We ran HSE06 hybrid DFT on the Li-Li pair (Li_Ga–Liᵢ) in hexagonal GaN (charge +1, spin 1, about Cs symmetry, nucleus: Ga with 4 N at 1.91 to 2.00 Å and 1 Li at 2.48 Å, 2.0 Å from the atom with the most spin) and found that its CQ(⁶⁹Ga) is 28.1 MHz, its η is 0.40, its atomic spin population (Voronoi partitioning) is -0.002 electrons, its s contribution to the site's PAW-sphere spin magnetisation is -0.005 electrons, its integrated p spin density inside the atomic PAW sphere is -0.007 electrons and its d-orbital spin population in the atom's PAW sphere is 0.010 electrons.
We ran r²SCAN+rVV10 on Sc adatom on a free-standing 1T-HfS₂ monolayer with a nearest-neighbour S divacancy across the layer, one vacancy in the top and one in the bottom face (remark: this method missed its lab check) and found that its energy at the top of the pass-through barrier, relative to the atom far from the sheet is -2.80 eV, its transition-state energy for passing through the sheet, relative to bulk Sc is 1.39 eV and its energy at the through-sheet saddle point with respect to an adatom on the defect-free sheet is 1.45 eV.
When Mn substituting for B in cubic BAs (net spin 3 μB at charge +1 and 4 μB at charge 0) is calculated with HSE06 hybrid DFT (remark: may be a broken-symmetry spin state; such values missed their lab check), the Franck–Condon relaxation energy in charge state +1 after a vertical transition from charge state 0 is 0.07 eV, the S (q = +1, from the q = 0 geometry) is 3.3, the effective vibrational energy ħΩ of the charge +1 state along the +1/0 configuration coordinate is 20 meV, the Franck–Condon relaxation energy in charge state 0 after a vertical transition from charge state +1 is 0.08 eV, the S (q = 0, from the q = +1 geometry) is 3.9 and the effective vibrational energy ħΩ of the charge 0 state along the +1/0 configuration coordinate is 21 meV.
We ran PBE0-D3(BJ)//ωB97X-D3(BJ) on the entrance-channel complex of the gas-phase SiH₂ClCH₃ + AlH₃ → SiH₃Cl + AlH₂(CH₃) exchange reaction (singlet) (remark: not checked against measurements) and found that its enthalpy relative to the separated reactants at 298 K is -41.6 kJ/mol.
We ran r²SCAN-D4//ωB97X-D3(BJ) on the gas-phase reaction WCl5 + Si(OSiH3)3 → WCl4 + SiCl(OSiH3)3 (second reactant: a molecular model of an E′ centre, which is a threefold Si with an unpaired electron; surface modeled: silica) (remark: not checked against measurements; strong spin-orbit coupling is left out) and found that its enthalpy change of the reaction at 298 K is -215.8 kJ/mol.
When the etch step CCl4(g) → CCl3 (on 1 Si) + Cl (on 1 Si) (CCl4 breaking its C-Cl bond) on bare Si(111)-(2×2) with adatoms and rest atoms (1.54 nm² cell) is calculated with rev-vdW-DF2//r²SCAN+rVV10 (remark: not checked against measurements), the reactant adsorption energy before reaction (negative means binding) is -0.60 eV and the ΔE_rxn (separated reactants → product) is -3.40 eV.
When a short-circuited SrNbO₃/KNbO₃/SrNbO₃ (001) capacitor with a tetragonal P4mm film and SrO-terminated electrodes (17 cation planes thick, ending in NbO2, cubic perovskite SrNbO3 strained to fit the film, started as one domain, polarity named as it started) is calculated with RPBE on r²SCAN+rVV10 geometries (remark: the same calculation in HSE06 missed its lab check; the film split into two opposed domains, so its polarization and field are only means; sensitive to the k-mesh; carriers spilled into the film in r2SCAN+rVV10, so barriers and fields reflect a pinned band edge, not the interface; rough, as the potential in the film isn't linear), the electron Schottky barrier height with polarization pointing away from the interface is -0.50 eV, the electron barrier height for polarization directed toward the interface is -0.40 eV, the p-type SBH (polarization away from the interface) is 2.12 eV and the p-type SBH (polarization into the interface) is 2.02 eV.
We ran LAK ΔSCF on r²SCAN geometries on an In atom (with a share of the trapped electrons; neighbours O at 2.10, 2.16, 2.25 and 2.35 Å; nearest metal In at 2.94 Å; 1.9 Å from the defect) at an O vacancy with one H 2.4 Å away (charge -1; as H on metal; the missing O was bonded to 1 In, 1 Ga and 2 Zn; the metals nearest to the vacant site are In at 1.7 Å, In at 1.9 Å, Ga at 2.5 Å, In at 2.5 Å and In at 3.4 Å) in amorphous 3:2:1 indium-gallium-zinc oxide (remark: not checked against measurements; a learned potential made the glass; it may ionize in a larger cell; metals trap two of the electrons, and in HSE06 such forms are almost never as stable as charge +1; without the cell's charged background, about 0.2 eV higher per unit of positive charge) and found that its In 3d chemical shift in binding energy, referenced to the average of all In sites in the defect-free film is -0.74 eV.
We ran r²SCAN-D4/SMD//B3LYP-D4 with no outer waters on the reaction [Rh(H₂O)₆]³⁺ + C₃H₂O₄²⁻ ⇌ [Rh(C₃H₂O₄)(H₂O)₄]⁺ + 2 H₂O in aqueous solution (ligand, in any protonation state: malonate) (remark: the same calculation in ωB97M-V/SMD missed its lab check; the method's mean absolute error on like measurements is 10.1 log units) and found that its common logarithm of the equilibrium binding constant at 25 °C is 30.8.
We ran PBEsol on HSE06 geometries on the Cl-F pair (Cl_O–F_O) in sapphire (Al₂O₃) (charge -1, spin 1/2, about C1 symmetry, nucleus: Al with 1 F at 1.80 Å, 2 O at 1.87 to 1.94 Å and 1 Cl at 2.43 Å, part of the defect and with the most spin) (remark: this charge is never the stable one) and found that its ²⁷Al quadrupolar coupling constant is -6.78 MHz and its atomic spin population (Voronoi partitioning) is 0.248 electrons.
We ran LAK on r²SCAN geometries on a Zn atom (bonded to 4 O; 2.37 Å from the defect) (the higher in coupling of 2 such) at interstitial H (charge -1; as H on metal; nearest metals Zn at 1.6 Å, Zn at 2.4 Å, Zn at 2.4 Å, Zn at 2.7 Å and Zn at 3.2 Å) in amorphous InZnO_x (In/Zn = 1/3) (remark: such values missed their lab check; a learned potential made the glass; usually not the lowest form at this charge; includes a lasting rearrangement of the glass; the sign means little, as η is near 1) and found that its ⁶⁷Zn NMR quadrupolar coupling parameter C_Q is 24.1 MHz.
When the reaction O-Zr(NMe2)3* + N2H4 → O-Zr(NMe2)2(NHNH2)* + HNMe2 (co-reactant's ligand exchange; following O-H* + Zr(NMe2)4 → O-Zr(NMe2)3* + HNMe2; the grafted Zr is bonded to one O and one OH of the surface) on hydroxylated α-cristobalite SiO₂(101) (single silanols, 4.9 OH/nm²) (1.63 nm² cell) is calculated with rev-vdW-DF2//r²SCAN+rVV10 (remark: not checked against measurements; other bonds change too; the starting surface has a lower form), the reaction energy from separated reactants to separated products is -0.38 eV, the E(adsorbed products before desorption) − E(separated reactants) is -0.96 eV and the desorption energy E_des of the gaseous product is 0.58 eV.